According to DD-r2SCAN, a vanadium dopant on a Ti site in anatase TiO2 (spin state with total moment 1 μB for defect charge +2 and 0 μB for defect charge +1) (remark: the same atoms are lower as another defect; from an extrapolated curve; such barriers missed their lab check, and real ones can be far lower) has a ΔEb for e⁻ capture (Marcus), initial charge state +2 of 0.57 eV. According to G0W0@ωB97X-D3(BJ)//ωB97X-D3(BJ), gaseous GeCl3(OAc) (name: (acetato)trichlorogermane) (remark: not checked against measurements) has an electron binding energy of occupied level 16, numbered downward from the highest with degenerate levels taken together of 20.4 eV, an electron binding energy of occupied level 17, numbered downward from the highest with degenerate levels taken together of 24.8 eV, an electron binding energy of occupied level 18, numbered downward from the highest with degenerate levels taken together of 25.5 eV, an electron binding energy of occupied level 19, numbered downward from the highest with degenerate levels taken together of 26.7 eV, an electron binding energy of occupied level 20, numbered downward from the highest with degenerate levels taken together of 31.4 eV and an electron binding energy of occupied level 21, numbered downward from the highest with degenerate levels taken together of 34.1 eV. According to DFT (r2SCAN), an O atom (bonded to 2 In and 2 Zn; 2.60 Å from the defect) at interstitial H (charge -1; as a hydroxyl; nearest metals Zn at 2.5 Å, Zn at 2.7 Å, In at 2.7 Å, In at 3.0 Å and In at 3.0 Å) in amorphous In-Zn oxide (In:Zn = 2:1) (remark: such values missed their lab check; a learned potential made the glass; the structure isn't a minimum in HSE06; it may ionize in a larger cell; metals trap two of the electrons, and in HSE06 such forms are almost never as stable as charge +1; includes a lasting rearrangement of the glass) has a ¹⁷O C_Q of -1.74 MHz and a quadrupolar asymmetry parameter ηQ of 0.62. According to r2SCAN on r2SCAN+rVV10 geometries, a C atom (in a molecule with no bond to the surface; bonded to 2 H, C and S) of intact adsorbed HexSH on hydroxylated α-Al2O3(0001) surface with 15.3 bridging OH groups per nm² (θ = 0.73 nm⁻²) has an initial-state Bader charge of C (no core hole) of -0.07 e, a net Bader charge of the core-ionized carbon atom, core-hole charge included of -1.07 e and a Bader electrons gained by the adsorbate upon core-hole creation (overestimates the charge transfer) of 0.08. At the B3LYP-D4/C-PCM level, the aqueous cleavage of the Zn-O bond of Zn(OH)(H2O)2-OZn(OH)(H2O)2 (a cluster model of an oxide of In, Ga, Zn or Sn, such as IGZO or ITO) by Cl⁻ (1 M etchant, 3 more waters treated explicitly, bond from the metal to the incoming group forms first) (remark: this method missed its lab check; the metal has fewer neighbors than in many solids, so may react far more easily than its film; the metal may hold too few waters; ωB97M-V's barriers on metals are below measured ones; forms with a further bridge, which can be much lower, were left out) shows a G(top) − G(bottom) at 25 °C for the two points that set the ωB97M-V barrier of 50.9 kJ/mol. According to PBEsol on HSE06 geometries, Be on Si's site next to Be on Si's site in 4H-SiC (P63mc) (4H polytype, charge -1, spin 1/2, on the hexagonal site of Si and the hexagonal site of Si, about C1 symmetry, nucleus: Be with 3 C at 1.80 to 1.81 Å, part of the defect, 3.86 Å from the atom with the most spin) has a ⁹Be Fermi contact parameter of 0.29 MHz, a dipolar hyperfine coupling constant T of ⁹Be (A∥ = a_iso + 2T) of -0.15 MHz, a beryllium-9 nuclear quadrupole coupling constant (NQCC) of 1.96 MHz and an atomic spin population (Voronoi partitioning) of 0.003 electrons. According to PBEsol on HSE06 geometries, a pair made of a missing N atom and a Hf dopant on a Si site in beta-Si3N4 (S = 1/2 center of charge -2 and roughly Cs symmetry, on the N site coordinated by 3 Si at 1.74 Å on average) has a total spin population on the Hf atoms of 0.42 electrons, a total spin population on the N atoms of 0.26 electrons and a total spin population on the Si atoms of 0.32 electrons. According to PBEsol ΔSCF on r2SCAN+rVV10 geometries, a surface W atom (bonded to H and 10 W, and to Al of the adsorbate; level with the adsorbate-free surface's top heavy atom) beside the adsorbed product of the step AlHMe2 → AlMe2* + H* on pristine tungsten (110) substrate (θ = 0.88 nm⁻²) (remark: its lab check passed, but had no case like this; the product may have lower forms) has a W 4f7/2 core-level binding energy (CLBE, Fermi-level reference, aligned to one measured peak) of 31.25 eV and a W 4f7/2 chemical shift referenced to the substrate's own W 4f7/2 line of -0.15 eV. At the r2SCAN+rVV10 level, the band of the torsion of OH bonded to Si (one mode per cell) at the reacting site before the step Hf-O-H* + InMe3 → Hf-O-InMe2* + CH4 (earlier: HfCl4 binds at O-H and loses Cl as HCl, then H2O replaces the grafted group's Cl with OH, releasing HCl (three times)) on α-cristobalite SiO2(101) with 4.9 single silanols per nm² (1.6 nm² cell) shows a portion of the band attributable to the stated motion of 76 %. According to DFT (r2SCAN), a Ga atom (bonded to 4 O; 2.71 Å from the defect) at interstitial H (charge +1; as a hydroxyl; nearest metals Zn at 2.3 Å, Zn at 2.4 Å, Ga at 2.5 Å, Zn at 2.6 Å and Ga at 2.7 Å) in amorphous In-Ga-Zn oxide (In:Ga:Zn = 1:3:6) (remark: not checked against measurements; a learned potential made the glass; without the cell's charged background, about 0.2 eV higher per unit of positive charge; with the core hole its sign may differ) has a Ga 1s XPS binding energy shift (initial-state approximation) referenced to the mean of all Ga sites in the defect-free film of 0.20 eV and an initial-state Ga 1s core-level binding energy shift relative to the same atom in the defect-free structure of 0.09 eV. According to LAK on r2SCAN geometries, InN in the P63mc structure containing 4.5×10²⁰ sulfur impurities per cubic centimeter on 1.39% of the nitrogen lattice positions (periodic charge-neutral doping, pristine r2SCAN lattice constants, SOC not included) (remark: the same calculation in HSE06 missed its lab check) has a conductivity effective mass along c (pristine host, rigid-band model, same electron density) of 0.307 m_0 and an in-plane (⊥ c) electron optical mass for the rigid-band host at equal carrier concentration of 0.334 m_0. At the DFT (r2SCAN) level, an N vacancy in the near-interface region of Si3N4 on polar-face Al0.25Ga0.75N (5.5 Å inside a-Si3N4, from interface 1, the metal face (0001) of Al0.25Ga0.75N against Si3N4, at a 3-fold Si-coordinated site) (remark: one site in one model; shallow levels aren't counted; the defect moves or rebonds away from this site) shows a thermodynamically stable charge state for EF at the Al0.25Ga0.75N valence band maximum of 1 e and an equilibrium charge state with EF at the conduction band edge of Al0.25Ga0.75N of -1 e. At the HSE06//r2SCAN+rVV10 level, initially clean Ge(100)-p(2×2) with buckled dimers after adsorption of 4.7 I atoms per nm² (surface area of 1.28 nm² per cell) (remark: r2SCAN+rVV10 missed its lab check on level shifts) shows a valence band maximum of the slab's upper half relative to vacuum of -5.82 eV and a conduction band minimum of the slab's upper half relative to vacuum of -4.63 eV. At the r2SCAN with semicore states level, a Ga atom (bonded to 5 O at 1.85 to 2.05 Å) in Ga-Zn-O in the amorphous phase (Ga:Zn at. ratio 1:1) (pristine structure from quench run 8) (remark: such values missed their lab check; a learned potential made the glass) shows a C_Q (e²qQ/h) of ⁷¹Ga of 9.5 MHz. According to r2SCAN with semicore states, a Ga atom (bonded to 5 O at 1.86 to 2.06 Å) in amorphous In-Ga oxide (In:Ga = 1:5) (defect-free, quenched sample 6) (remark: such values missed their lab check; a learned potential made the glass) has a C_Q (e²qQ/h) of ⁷¹Ga of 11.1 MHz. At the ωB97X-D3(BJ) level, the product complex (PC) of the gas-phase ligand-exchange reaction TaI5 + Al(N(CH3)2)3 ⟶ Ta(N(CH3)2)I4 + Al(N(CH3)2)2I (spin-zero state) shows a d(Ta–I) for the bond broken by the reaction of 4.59 Å, a Ta-I Mayer bond order (bond broken by the reaction) of 0.04, a d(Al–N) for the bond broken by the reaction of 3.96 Å, an Al-N Mayer bond order (bond broken by the reaction) of 0.00, a Ta–N separation for the bond created by the reaction of 1.89 Å and a Mayer bond order for the tantalum–nitrogen bond established in the course of the reaction of 1.46.